one-shot HSE06 on r²SCAN+rVV10 orbitals and geometries predicts that an unsupported (001) nanosheet comprising 6 cationic layers of antipolar Pbca-ZrO2 (indices referred to a 10.1 × 5.3 × 5.1 Å cell, in-plane lattice parameters optimized, as-cut areas used, clean surfaces) (remark: not checked against measurements; the k-mesh can miss a band edge) has an ionization energy averaged over both surfaces of 7.73 eV, an electron affinity referenced to the mean vacuum level of the two surfaces of 2.66 eV and a calculated band-gap energy (counting any surface states) of 5.07 eV.
r²SCAN+rVV10 gives a free-standing (011) slab of monoclinic (P21/c) HfO2 with 6 cation layers (clean slab) (remark: not checked against measurements; the k-mesh can miss a band edge) an ionization energy averaged over both surfaces of 6.33 eV, an electron affinity referenced to the mean vacuum level of the two surfaces of 1.88 eV and a calculated band-gap energy (counting any surface states) of 4.45 eV.
r²SCAN+rVV10 predicts that a free-standing (001) film of 6 cation layers cut from monoclinic (P21/c) Hf0.5Zr0.5O2 (Hf and Zr in alternate planes, at -3% biaxial strain, bare) (remark: the same calculation in HSE06 missed its lab check; the k-mesh can miss a band edge) has an IP (bulk VBM, higher-vacuum-level side) of 8.06 eV and an ionisation energy I from bulk Ev at the face with lower E_vac of 7.95 eV.